Calculated properties

A two-dimensional structure of BiSeBr (bismuth selenobromide) was studied in sX-LDA (remark: doubtful), where its E_vac − E_CBM equals 4.9 eV.